DFT results

At the DFT-PBEsol level, intermetallic PdAuIn2 (P-3m1) ((0001)-plane biaxial strain: +3%, cell clamped out of plane) (remark: without LO-TO splitting) shows a highest zone-center phonon of 187 cm-1. According to DFT-PBEsol, the barium calcium cadmium sulfide BaCaCdS3 (Cmcm) has a static dielectric constant of 14.2. At the PET-OMAD-S (machine-learned potential) level, the niobium zirconium carbide Nb2Zr2C3 (R3m) shows an elastic constant C44 of 46.95 GPa, a Poisson's ratio (Hill average) of 0.313, a longitudinal speed of sound in a polycrystal of 6.360 km/s, a transverse speed of sound in a polycrystal of 3.318 km/s and an elastic Debye temperature of 466.4 K. According to SCAN+rVV10, La4TeSe3At4 (Cm) has a volume of 39.9 Å³/atom.